First-principles data

We ran r2SCAN+rVV10 on La2OSe2 [P2_1/c] and found that its total magnetic moment per atom is 0.00 μB/atom. When Co4Al3Ge [Pmmm] is calculated with DFT-r2SCAN, the max. atomic moment is 0.79 Bohr magnetons, the magnetisation μ0M is 0.00 T, the modulus of the electron spin polarization P(EF) is 0.00 % and the magnetic energy difference ΔE = E_other − EFM (lowest-energy other order) is -14 meV per magnetic atom.